{"compound": "β-Si3N4", "system": "complex of a C-for-N substitution and a C-for-N substitution (CN–CN), charge 0, on the N site with 3 Si at 1.73 Å, atom: N with 3 Si at 1.70 to 1.72 Å, 2.8 Å from the defect", "method": "r2SCAN ΔSCF", "remark": "such values missed their lab check", "N 1s binding energy shift with respect to the corresponding site in the pristine bulk [eV]": -0.32, "N 1s core-level binding energy shift relative to the average over N sites in the perfect crystal [eV]": -0.22, "initial-state contribution to the N 1s core-level shift relative to the same site in the perfect crystal [eV]": -0.35, "final-state relaxation contribution to the N 1s BE shift from the perfect-lattice value at the same site [eV]": 0.03}
{"compound": "free pair of neutral nitrogen and palladium atoms", "system": "lowest electronic state found, positive if the Pd end is positive", "method": "scalar-relativistic r2SCAN", "μ at 0.45 Å separation [D]": -0.92, "μ at 0.5 Å separation [D]": -1.52, "μ at 0.6 Å separation [D]": -3.76, "μ at 0.7 Å separation [D]": -3.57, "μ at 0.8 Å separation [D]": -3.45, "μ at 0.9 Å separation [D]": -3.15}
{"compound": "the third transition state in the aqueous cleavage of the Si-N bond of Si(NH2)3-NHSiH3 (a cluster model of silicon nitride) by acid hydrolysis with H3O⁺", "system": "3 further explicit waters, etchant at 1 mol/L, associative path; at this point: Si-O forms", "method": "ωB97M-V/SMD//B3LYP-D4", "Wiberg bond index of the Si–N bond to the leaving group": 0.73, "IAO charge on the central Si atom [e]": 1.74, "IAO partial charge of the leaving nitrogen atom [e]": -1.20, "WBI(Si–O, forming)": 0.12}
{"compound": "Cl substituting for Si at the (011) twin boundary in MnP-type NiSi", "system": "most stable site, one solute atom per 0.66 nm²", "method": "r2SCAN meta-GGA", "closest Cl-Ni separation at the solute atom [Å]": 2.26, "closest Cl-Si separation at the solute atom [Å]": 2.88, "Cl solute charge from Bader analysis [e]": -0.58, "Voronoi volume of the Cl solute [Å³]": 13.8}
{"compound": "gaseous NbO(OH)", "system": "name: hydroxooxoniobium", "method": "CCSD(T)//ωB97X-D3(BJ)", "remark": "not checked against measurements", "ionization energy without geometry relaxation [eV]": 7.37, "adiabatic ionization energy (AIE) [eV]": 7.26, "EA_v [eV]": 1.03}
{"compound": "Cu2O(100) with 5.6 bridging OH per nm² (a model of copper's native oxide)", "system": "reaction [C2H5O]* + MoCl5 → Cl* + [C2H5O]MoCl4 at a full inhibitor layer of ethanol (bound by EtOH + OH* → C2H5O* + H2O; 5.6 per nm²), less one molecule per cell,, 1.43 nm² cell, gas at 10 Pa", "method": "transition-state theory on HSE06-D3(BJ)//r2SCAN+rVV10", "remark": "not checked against measurements; from a constrained structure, not a true saddle; in the adsorbed product the ligand only bridges to the surface; its electronic state is in doubt; other bonds change too; with estimated vibrations", "base-10 logarithm of the reverse rate coefficient in s⁻¹ at 400 °C": 9.6}
{"compound": "amorphous Ga-Zn-O with Ga:Zn = 1:2", "system": "Ga atom (bonded to 4 O; 3.63 Å from the defect) at an O vacancy holding one H (charge +1; as H on metal; the missing O was bonded to 2 Ga and 2 Zn; nearest metals Ga at 1.7 Å, Zn at 2.5 Å, Zn at 2.7 Å, Zn at 3.4 Å and Ga at 3.6 Å)", "method": "HSE06 on r2SCAN geometries", "remark": "such values missed their lab check; a learned potential made the glass; includes a lasting rearrangement of the glass", "⁷¹Ga C_Q [MHz]": 20.0}
{"compound": "amorphous SiO2 with 4.1×10¹⁴ OH/cm²", "system": "PCl3 adsorbed, 1.45 nm² cell", "method": "transition-state theory on r2SCAN+rVV10", "remark": "not checked against measurements; one patch of a glass that a learned potential made; the slab has a lower form", "activation energy of non-dissociative desorption at 250 °C (Arrhenius) [eV]": 0.52, "log10(ν_des / s⁻¹) for desorption of the intact molecule at 250 °C": 15.9, "log10[k_des,mol (s⁻¹)] at 150 °C": 9.7, "log10[k_des,mol (s⁻¹)] at 250 °C": 10.9, "log10[k_des,mol (s⁻¹)] at 350 °C": 11.7, "log10[k_des,mol (s⁻¹)] at 450 °C": 12.3}
{"compound": "reaction Co(CH3NC(CH3)NCH2)* → Co* + CH3NC(CH3)NCH2* on Co/Si-terminated CoSi(100) precovered with 6.8 SiCl per nm²", "system": "1.17 nm² cell", "method": "RPBE//rev-vdW-DF2", "remark": "the layer rearranges into a higher form than its reference, and a lower one may exist; an adsorbed state may be short-lived; the layer has a lower arrangement that the search missed; the saddle has no imaginary mode on a rigid slab; the layer rearranges into a lower form than its reference", "E_a of the reverse step, with the products adsorbed apart as the reference [eV]": 0.77}
{"compound": "AlCl3/chlorinated rutile-TiO2(110) (Cl_t 2.6 nm⁻², Cl_br 2.6 nm⁻²)", "system": "coverage 0.87 per nm², intact", "method": "ωB97M-V//r2SCAN+rVV10", "remark": "not checked against measurements; depends on the slab's thickness; counts from the monomer, though the vapour can be largely dimers", "energy of adsorption, negative when adsorption is favorable [eV]": -1.78}
{"compound": "gas-phase dissociative ionization e⁻ + FeCpCl(CO) → FeCl(CO) + Cp⁺ + 2 e⁻", "method": "r2SCAN-D4//ωB97X-D3(BJ)", "remark": "not checked against measurements; a ground state's spin is unsure", "thermochemical threshold at 0 K [eV]": 10.85}
{"compound": "simulation model 2 of a non-crystalline SiO2 layer over non-crystalline InGaZnO4", "system": "O atom (bonded to 2 Si at 1.67 to 1.71 Å and 1 Zn at 2.21 Å; 0.5 Å into the amorphous SiO2 from the interface) in a stack", "method": "PBEsol ΔSCF on HSE06 geometries", "remark": "atoms' shifts narrowly missed their lab check; one small model of the interface; includes this model's interface dipole", "O 1s binding energy shift relative to the average inside the amorphous InGaZnO4 [eV]": 2.08, "initial-state ΔBE(O 1s) vs. mean line in the a-InGaZnO4 interior [eV]": 0.99, "screening contribution to the O 1s binding energy shift relative to the average in the amorphous InGaZnO4 interior [eV]": 1.09}
{"compound": "surface reaction AlH(CH3)I* → AlH(CH3)* + I* on the Al-terminated γ-TiAl(110) surface", "method": "harmonic transition-state theory on r2SCAN+rVV10//rev-vdW-DF2", "remark": "the same calculation in rev-vdW-DF2 missed its lab check on barriers; the slab's lower magnetic state isn't used", "log10 of the forward rate constant in s⁻¹ at 200 °C": 11.7, "log10 of the forward rate constant in s⁻¹ at 300 °C": 11.8, "log10 of the forward rate constant in s⁻¹ at 400 °C": 11.9, "common logarithm of the rate constant of the back reaction in s⁻¹ per site, at 300 °C and unit coverages": 11.9, "log10 of the reactive sticking coefficient at 300 °C": 0.0}
{"compound": "ionization equilibrium [MoO2(O2)(OH)]⁻ ⇌ H⁺ + [MoO3(O2)]²⁻ in water", "system": "ligand, in any protonation state: peroxide", "method": "r2SCAN-D4/SMD//B3LYP-D4 with 12 explicit outer waters", "remark": "the same calculation in ωB97M-V/SMD missed its lab check; the method's mean absolute error on like measurements is 2.6 log units", "−log₁₀ K_a (T = 25 °C)": 5.9}
{"compound": "Mo(110), with half a layer of O in threefold hollows (2×1)", "system": "N atom (in C2H6N; bonded to 2 C, and to 2 Mo of the surface) of reacted HfCp(NMe2)3 (split into C9H17HfN2 (on Mo and O) and C2H6N (on Mo)), coverage 0.89 per nm²", "method": "r2SCAN ΔSCF on r2SCAN+rVV10 geometries", "remark": "not checked against measurements; other products may be lower", "N 1s CLS (ref.: N bonded to 2 C and Hf in HfCp(NMe2)3 gas, WF of adsorbate-free surface added) [eV]": 0.72, "initial-state part of the N 1s shift (relative to N bonded to 2 C and Hf in gaseous HfCp(NMe2)3, after adding the adsorbate-free surface's work function) [eV]": 3.08, "final-state (screening) part of the N 1s shift (relative to N bonded to 2 C and Hf in gaseous HfCp(NMe2)3, after adding the adsorbate-free surface's work function) [eV]": -2.36}
{"compound": "w-AlN:Y with Y at 8.33% of cation sites, filling adjacent (0001) cation layers successively", "system": "stress-free, Al44Y4N48 cell", "method": "DFT-LDA", "κ_⊥ (static, perpendicular to c, fixed strain)": 8.92, "ε_zz (static, z ∥ c) at constant strain": 10.21}
{"compound": "4H-SiC", "space_group": "P63mc", "system": "interstitial Fe, net spin 3 μB at charge +1 and 2 μB at charge 0, in a metastable form at charge 0", "method": "HSE06 hybrid DFT", "remark": "such energies were too low in their lab check", "vertical emission energy for radiative capture of an electron by the defect in charge state +1 [eV]": 0.61, "vertical absorption energy for exciting an electron from the defect at charge 0 to the conduction band [eV]": 1.39, "vertical emission energy for radiative hole capture at charge state 0 [eV]": 1.75, "vertical valence-band-to-defect transition energy, initial charge +1 [eV]": 2.53}
{"compound": "CH3O* dissociation to HCHO* + H* on the CoAl(110) surface exposing both Al and Co", "method": "harmonic transition-state theory on optB88-vdW//rev-vdW-DF2", "remark": "the same calculation in rev-vdW-DF2 missed its lab check on barriers", "log10 of the forward rate constant in s⁻¹ at 200 °C": 4.7, "log10 of the forward rate constant in s⁻¹ at 300 °C": 6.1, "log10 of the forward rate constant in s⁻¹ at 400 °C": 7.1, "common logarithm of the rate constant of the back reaction in s⁻¹ per site, at 300 °C and unit coverages": 5.2}
{"compound": "SiH2 adsorbed on the clean m-ZrO2(-111) surface", "system": "coverage 0.75 per nm², intact", "method": "r2SCAN+rVV10", "remark": "a bond of the surface opens", "surface deformation energy [eV]": 5.45, "adsorbate deformation energy [eV]": 0.14, "interaction energy of the deformed adsorbate and surface [eV]": -7.85, "adsorption energy contribution from nonlocal vdW correlation [eV]": -0.21, "zero-point energy change upon adsorption (ΔZPE) [eV]": 0.24, "highest harmonic vibrational frequency of the adsorbate [cm^-1]": 2245}
{"compound": "unsupported 6-cation-layer (001) slab cleaved from ferroelectric o-HfO2 (Pca21)", "system": "polar axis c, at +3% biaxial strain, with 1 × (OH⁻ added on the positive face and H⁺ added on the negative face) per 28 Å² cell", "method": "r2SCAN+rVV10", "remark": "not checked against measurements", "projection of the mid-slab polar displacement onto its bulk direction, normalized by the bulk magnitude [%]": 123, "modulus of the in-plane polar displacement u_IP (cations relative to anions, slab centre) [Å]": 0.014, "mid-film polar displacement δ_z (cations relative to anions, z toward the positive face) [Å]": 0.313}
{"compound": "Cu", "space_group": "Fm-3m", "system": "substitutional-interstitial Al-H pair (Al on the Cu site), 108-site supercell, 2.03 Å apart, sharing 4 host neighbours, H beside 5 Cu", "method": "PBEsol on rescaled r2SCAN geometries", "remark": "not checked against measurements", "pair binding energy (positive when binding is favorable) [eV]": -0.196}
{"compound": "polar orthorhombic (Pca21) Hf0.5Zr0.5O2 with Fe on 6.25% of the cation sites and compensating vacancies on 1.56% of the O sites", "system": "stress-free, one quasi-random Hf15Zr15Fe2O63 cell, single domain, axis 1 the long one and 3 along the polarization as counted from fluorite", "method": "r2SCAN+rVV10", "clamped-ion term e33^(0) [C/m²]": 0.61, "internal-strain contribution to the piezoelectric constant e33 [C/m²]": -2.36, "clamped-ion elastic modulus C33 [GPa]": 434}
{"compound": "TaN(100) (cubic, clean, distorted)", "system": "S atom (in SH; bonded to H, and to 2 Ta of the surface) of reacted H2S (split into SH (on Ta) and H (on Ta)), coverage 0.65 per nm²", "method": "r2SCAN on r2SCAN+rVV10 geometries", "remark": "the thin slab distorts; the surface is metastable, as it has a lower form; other products may be lower", "ground-state Bader charge of S [e]": -0.51, "QTAIM charge of S in the presence of the core hole, including the hole's charge [e]": -0.41, "Bader electrons gained by the adsorbate upon core-hole creation (overestimates the charge transfer)": 0.52}
{"compound": "gaseous Lu(OMe)3", "method": "PBE0-D3(BJ)", "dipole moment [D]": 0.06, "energy of the highest occupied molecular orbital [eV]": -7.05, "theoretical HOMO–LUMO gap [eV]": 5.52, "E_ZPVE [kJ/mol]": 321.7, "standard-state entropy at 298 K [J/(mol K)]": 495, "harmonic ν̃ of the most intense IR band [cm^-1]": 1208}
{"compound": "a single Ag adatom on one layer of pseudomorphic Ag on W(110)", "method": "RPBE", "remark": "the same calculation in r2SCAN+rVV10 missed its lab check on metal adatoms; the clean slab's structure differs between functionals; the added element's arrangement is assumed", "ΔE_ads from the free atom (negative = exothermic) [eV]": -1.771}
{"compound": "SiHCH3(ads) → CH3(ads) + SiH(ads) on TaSi2(10-12) with Si termination", "method": "harmonic transition-state theory on r2SCAN+rVV10//rev-vdW-DF2", "remark": "the same calculation in rev-vdW-DF2 missed its lab check on barriers", "common logarithm of the rate constant of the back reaction in s⁻¹ per site, at 300 °C and unit coverages": 0.7}
{"compound": "zincblende Si0.5Ge0.5", "space_group": "F-43m", "system": "complex of a C-for-Si substitution and a missing Si atom (CSi–VSi), an ordered alloy, charge +1, spin 1/2, about Cs symmetry, nucleus: C with 4 Ge at 2.07 to 2.09 Å, part of the defect, 2.07 Å from the atom with the most spin", "method": "r2SCAN on HSE06 geometries", "remark": "sensitive to the k-mesh; in a test radical the isotropic part was over 25% off the all-electron value", "isotropic HFCC for ¹³C [MHz]": 35.6, "¹³C anisotropic hyperfine parameter b (A∥ = a + 2b) [MHz]": 5.25}
{"compound": "gaseous AsF3⁺", "system": "doublet, cation of: arsenic trifluoride", "method": "ωB97X-D3(BJ)", "zero-point energy [eV]": 0.201}
{"compound": "organosilicate glass (SiCOH) with two methyl groups to three Si (modelled as Si27C18O45H54)", "system": "reaction Si-CH3 + H2S → Si-SH + CH4 of one molecule with one Si-CH3 bond, at one 1.84 Å bond picked for a low transition state, with the attacked Si bonded to 3 O and 1 C, and the leaving C to 3 H and 1 Si at angles of 109°, 112° and 112° to the bond", "method": "PBE0-D3(BJ) on r2SCAN+rVV10 geometries", "remark": "the glass is a bond-switching model", "theoretical Γ-point band gap of the cell before the molecule is introduced [eV]": 7.97, "theoretical reactant-state energy gap of the cell at the Gamma point (molecule alongside) [eV]": 6.40, "theoretical electronic gap of the cell at k = 0 in the transition state (TS) [eV]": 5.83, "theoretical product-state energy gap of the cell at the Gamma point [eV]": 6.92}
{"compound": "H out-diffusion at the Ir(111) surface", "system": "the most weakly bound atom of an adsorbed layer of 15.5 H atoms/nm² (9 per cell), with the others left on the surface, from its most stable site 2.15 to 4.3 Å deep to that up to 2.15 Å deep, no tunneling", "method": "r2SCAN+rVV10 + harmonic transition-state theory on rescaled rev-vdW-DF2 geometries and vibrations", "remark": "not checked against measurements", "decimal logarithm of the rate constant k in reciprocal seconds at 200 °C": 8.4, "decimal logarithm of the rate constant k in reciprocal seconds at 300 °C": 9.1, "decimal logarithm of the rate constant k in reciprocal seconds at 400 °C": 9.5}
{"compound": "Al-doped polar orthorhombic Hf0.5Zr0.5O2 (Pca2₁) with Al on 12.5% of cation sites and charge-compensating vacancies on 3.12% of O sites", "system": "stress-free, one quasi-random Hf14Zr14Al4O62 cell", "method": "r2SCAN+rVV10", "remark": "not checked against measurements; the polar phase is strongly distorted; a more distorted form of the stress-free polar phase is lower", "orientationally averaged ε_∞": 4.68}
{"compound": "the reaction SiH3OC(CH3)(CHC(CH3)(O))* → SiH2OC(CH3)(CHC(CH3)(O))* + H* on Si-terminated IrSi(011) (axes b < a < c)", "method": "rev-vdW-DF2", "remark": "this method missed its lab check; a lower, chelated state may have been missed; the saddle has no imaginary mode on a rigid slab; it probably has a faster way to split; the saddle is mainly another motion than the bond's breaking", "activation energy from the adsorbed reactant [eV]": 0.00}